| Compound | System | Method | Remark | Stable charge state q at EF = EV (amorphous InGaZn4O7) [e] | Stable defect charge for the Fermi level at the bottom of the conduction band of amorphous InGaZn4O7 [e] |
|---|---|---|---|---|---|
| N on O's site near the interface of amorphous Al2O3 on amorphous InGaZn4O7 | 1.0 Å into the amorphous InGaZn4O7 from interface 1, at a site bonded to 1 Al + 2 Ga + 1 Zn | HISS | one site in one model; shallow levels aren't counted; a nearby site is lower; a lower state of another sort isn't counted; includes a wider rearrangement of the stack; a more oxidized form may be more stable | 5 | -1 |